compound & symmetry & functional & phonon-limited resistivity at 300 K [μΩ cm] \\
\hline
YAg2 & No. 139 & DFT (r2SCAN) & 11 \\